First-principles data

Q: What does RPBE//r2SCAN+rVV10 give for the etch step (*O)SiF3 + HF(g) + HF(g) → *OH + HF(g) + SiF4(g) (HF breaking the last Si-O back bond, with a second HF as the proton's relay; once the site has reacted with 2 HF) on α-cristobalite SiO2(101) slab terminated with F at an areal density of 4.9 nm⁻² (computational cell spanning 1.63 nm² in the surface plane) (remark: not checked against measurements)?
A: The reaction energy (from the separated reactants to the separated products) is -0.47 eV, the reaction energy (from the separated reactants to the separated products, at the best site found) is -0.54 eV, the reaction energy (from the separated reactants to the adsorbed products, before desorption) is -0.25 eV and the desorption energy of both gaseous products is -0.22 eV.

Q: What does optB88-vdW//rev-vdW-DF2 give for the surface step MoCl5* + Si* → MoCl4* + SiCl* on the (110) face of molybdenum (remark: this method puts whole depositions too far uphill)?
A: The reaction energy (each species adsorbed separately) is -0.57 eV.

Q: What does optB88-vdW//rev-vdW-DF2 give for CH3CH2CH2(ads) → CH3CHCH2(ads) + H(ads) on Al-terminated RuAl(100) (remark: not checked against measurements)?
A: The reaction energy (each species adsorbed separately) is 0.37 eV.

Q: What does rev-vdW-DF2//r2SCAN+rVV10 give for the reaction Cl* + H* → HCl(g) (recombinative desorption) at facing atoms of two dimer rows (Ge-Cl and Ge-H) on otherwise hydrogen-terminated Si(001) 2x1 surface (cell cross-section 2.36 nm² parallel to the surface) (remark: not checked against measurements; a state with two lone dangling bonds may have a lower, spin-polarized form)?
A: The reaction energy (to the separated products) is 2.34 eV.

Q: What does optB88-vdW//rev-vdW-DF2 give for the decomposition of adsorbed SiCl3N(C(CH3)(NCH3))(CH3) to adsorbed SiCl2N(C(CH3)(NCH3))(CH3) and adsorbed Cl over Ni-terminated δ-Ni2Si(100) (indexed with b < a < c) (remark: not checked against measurements; a lower, chelated state may have been missed)?
A: The reaction energy (each species adsorbed separately) is -1.31 eV.

Task: estimate the optB88-vdW//r2SCAN+rVV10 result for the reaction RuO4 → RuO3* + O* at a full inhibitor layer of pivalic acid (bound by tBuCOOH → C5H9O2* + ½ H2; 3.8 per nm²) on clean ruthenium (0001) surface (cell footprint 1.57 nm²) (remark: not checked against measurements; the inhibitors move aside, over an unknown barrier).
Answer: reaction energy (from the separated reactants to the adsorbed products) -4.93 eV

Q: What does RPBE//rev-vdW-DF2 give for the decomposition of adsorbed Al(N(CH3)2)2(Me-amd) to adsorbed Al(N(CH3)2)(Me-amd) and N(CH3)2 on the (110) surface of IrAl terminated by aluminum and iridium (Me-amd: N,N'-dimethylacetamidinate) (remark: this method puts whole depositions too far uphill)?
A: The reaction energy (each species adsorbed separately) is -0.61 eV.

Q: What does rev-vdW-DF2 give for SiH3* → SiH2* + H* on Ir(111) (remark: not checked against measurements)?
A: The reaction energy (each species adsorbed separately) is -1.07 eV.